First-principles data

* NbW2C2N in Amm2: PBEsol lowest Γ-point phonon frequency excluding acoustic modes (imaginary reported as negative) 195.7 cm-1
* Ti2PdAu3 in P4mm, at the lattice parameters of Zr2PdAu3: r²SCAN lowest Γ-point phonon frequency excluding acoustic modes (imaginary reported as negative) 38.66 cm-1
* InPbSb2 in R-3m: HSE06 lowest Γ-point phonon frequency excluding acoustic modes (imaginary reported as negative) 65.75 cm-1
* GeGa2O4 in Ama2, -2% isotropic strain within the (010) plane: PBEsol lowest Γ-point phonon frequency excluding acoustic modes (imaginary reported as negative) 27.90 cm-1, relative permittivity εr (electronic contribution, averaged over directions) 3.954, long-wavelength refractive index n∞ averaged over polarisation directions 1.988